Simulation summary

chalcopyrite AgAlS2 [I-42d] | GLLB-SC | hole effective mass (harmonic mean over directions): 0.992 m_e
C7H8N4S [P21] | GLLB-SC | hole effective mass (harmonic mean over directions): 5.620 m_e
orthorhombic SiCl2F3I [Cmce] | N12 | hole effective mass (harmonic mean over directions): 1.523 m_e
monoclinic C3H6O [P21/c] | LDA | hole effective mass (harmonic mean over directions): 5.423 m_e
triclinic C20H16Br2 [P-1], pressure: 6 GPa | r²SCAN+D4 (remark: doubtful: the cell isn't fully relaxed) | hole effective mass (harmonic mean over directions): 1.734 m_e
rhombohedral PbSrPBr [R3m], +1.5% [1-100] uniaxial strain | vdW-DF-cx | hole effective mass (harmonic mean over directions): 0.734 m_e
cubic Mg6GeO8 [Fm-3m] | r²SCAN (remark: doubtful) | hole effective mass (harmonic mean over directions): 1.204 m_e
rhombohedral NaLaIn2I6 [R3] | AM05 | hole effective mass (harmonic mean over directions): 1.302 m_e
rhombohedral Na2TaBiO6 [R3] | LDA | hole effective mass (harmonic mean over directions): 4.118 m_e
rhombohedral BN, shear strain of +3% between the [1-100] and [11-20] directions | vdW-DF-C09 (remark: doubtful) | hole effective mass (harmonic mean over directions): 0.909 m_e
rhombohedral InAlO3 [R3c], (0001) plane strained biaxially by -1.5%, remaining dimensions unchanged | SCAN+rVV10 | hole effective mass (harmonic mean over directions): 2.260 m_e | energy relative to the unstrained structure: 9.491 meV/atom | average in-plane stress (tensile positive): -9.362 GPa
CsSe3 [P-1], +2.4% uniaxial strain along [001], other dimensions held | LDA | hole effective mass (harmonic mean over directions): 2.452 m_e
tetragonal CsSrBi [P4/nmm], pressure: 1 GPa | r²SCAN (remark: doubtful) | hole effective mass (harmonic mean over directions): 1.024 m_e
C4H20B4Cl2P2O6 [P-1] | rVV10 (remark: doubtful) | hole effective mass (harmonic mean over directions): 3.765 m_e
cubic Cu2MoO4 [Fd-3m] | HSE06 (remark: doubtful) | hole effective mass (harmonic mean over directions): 2.054 m_e
tetragonal Sr2TiO3F2 [P4/nmm] | r²SCAN | hole effective mass (harmonic mean over directions): 1.465 m_e
tetragonal ScB4N5 [I-4] | PBEsol | hole effective mass (harmonic mean over directions): 1.583 m_e
CaSnS2 [Fd-3m] | PBEsol | hole effective mass (harmonic mean over directions): 0.499 m_e | configurational energy (P4/mmm ordering taken as zero): 48.75 meV/atom
SrCu3InS4 [Ama2] | TASK | hole effective mass (harmonic mean over directions): 0.837 m_e
rhombohedral NaNCO [R3m] | LDA | hole effective mass (harmonic mean over directions): 2.144 m_e
cotunnite (PbCl2) [Pnma] | LDA | hole effective mass (harmonic mean over directions): 2.085 m_e
monoclinic LuGaCl6 [C2] | r²SCAN | hole effective mass (harmonic mean over directions): 1.973 m_e
rhombohedral COSe [R3m], (10-10) plane strained biaxially by +4.5%, remaining dimensions unchanged | GLLB-SC (remark: doubtful) | hole effective mass (harmonic mean over directions): 3.234 m_e
monoclinic YScAl4N6 [Pm], +1.2% [001] uniaxial strain | PBEsol | hole effective mass (harmonic mean over directions): 0.437 m_e | energy relative to the unstrained structure: 1.993 meV/atom | uniaxial stress (+ tensile, − compressive): 5.511 GPa